Computed values

Compound; Space group; System; Functional; Remark; Result
Pt4Ni4Ge3Si5; Pm, #6; +3.6% uniaxial strain along [010]; DFT (PBEsol); -; volume per atom 14.0 Å³ per atom
zinc tetraphosphide; P4_12_12, #92; +1.2% uniaxial strain along [100]; DFT (PBEsol); -; "hole conductivity effective mass (directional harmonic mean) 0.512 m_e; ΔE vs. the undeformed cell 0.680 meV atom⁻¹; axial stress under uniaxial loading (tensile positive) 1.097 GPa"
HfSiS; P4/nmm, #129; on the lattice of HfSiSe; DFT (PBE); doubtful; density of states N(E) averaged over approximately E_F ± 0.2 eV 0.128 states/eV per atom
magnesium zinc oxide Mg2ZnO3; P-3m1, #164; -3% uniaxial strain along [0001], other dimensions held; HSE06@PBE; -; computed lowest direct bandgap 5.417 eV